Simulation summary

B2 TiCo, (110) surface plane, film 16.9 angstroms in thickness / DFT (r2SCAN) (remark: doubtful) / density of states within about 0.2 eV of the Fermi energy: 0.578 states/eV per atom / spin polarisation near the Fermi level: 43.74 % / largest single-site spin moment (m_max): 1.405 μ_B
Al₂Sn (No. 180), (112̄0) surface plane, film 11.2 angstroms in thickness / PBE+D3(BJ) (remark: doubtful) / density of states within about 0.2 eV of the Fermi energy: 0.425 states/eV per atom